Calculated properties

Within HISS, a thin (001)-oriented layer of AuBiTe (ca. 10 Å thick, in the ordered crystal's own setting, outermost Bi sites occupied by As) is found to have a calculated energy gap of 0.0 eV.